First-principles data

Within DFT-r2SCAN, Mg3RhGa [Cmcm] is found to have a ρλ product along the least favorable axis of 35.6 ×10⁻¹⁶ Ω m².
Within DFT-r2SCAN, Zr2Pd4Zn3 [C2/m] is found to have a ρλ product along the least favorable axis of 41.9 ×10⁻¹⁶ Ω m².
Zr3Mn2In [P4/mmm] was studied in DFT-r2SCAN, where its ρλ product along the least favorable axis equals 72.8 ×10⁻¹⁶ Ω m².
YNi3CuAl [P2/m] was studied in DFT-r2SCAN, where its ρλ product along the least favorable axis equals 13.5 ×10⁻¹⁶ Ω m².
NiZn2 [P4/mmm] was studied in DFT-r2SCAN, where its ρλ product along the least favorable axis equals 15.2 ×10⁻¹⁶ Ω m².
Within DFT-r2SCAN, Y4Pd3Ge [Pmm2] is found to have a ρλ product along the least favorable axis of 50.3 ×10⁻¹⁶ Ω m².
Within DFT-r2SCAN, NiPd3Cu12 [P4/mmm] is found to have a ρλ product along the least favorable axis of 8.76 ×10⁻¹⁶ Ω m².
Within DFT-r2SCAN, Ti12Ga3Al [P4/mmm] is found to have a ρλ product along the least favorable axis of 17.0 ×10⁻¹⁶ Ω m².
PdAu6Sn [P-6m2] was studied in DFT-r2SCAN, where its ρλ product along the least favorable axis equals 16.5 ×10⁻¹⁶ Ω m².
TaCrGaC [P-3m1] was studied in DFT-r2SCAN, where its ρλ product along the least favorable axis equals 140 ×10⁻¹⁶ Ω m².
Within DFT-r2SCAN, MgPd5Si2 [Immm] is found to have a ρλ product along the least favorable axis of 23.1 ×10⁻¹⁶ Ω m².
V2RhPt [P4/mmm] was studied in DFT-r2SCAN, where its ρλ product along the least favorable axis equals 9.84 ×10⁻¹⁶ Ω m².